Simulation summary

1. MAX-phase Ti₂GaC, Co at infinite dilution: r2SCAN meta-GGA (remark: it replaces Ga; with a chemical potential of -0.89 eV for the replaced atom) solution enthalpy referenced to the pure solute element 1.24 eV
2. SrSi₆N₈ [Imm2, no. 44], sulfur-for-nitrogen substitution (S_N), site 4c at 0.21 0 0.56, in the growth that favours it most: r2SCAN with HSE06 band edges (remark: further charges may be stable) formation energy at the VBM for charge state +1 0.08 eV
3. ordered Hf₀.₇₅Ti₀.₂₅Si (001) surface [Pm, no. 6], a half-occupied layer of Si termination above Si and Hf: r2SCAN meta-GGA E_vac − EF 4.74 eV
4. PuRh3B2 [P6/mmm]: r2SCAN meta-GGA net spin moment 0.00 μB per atom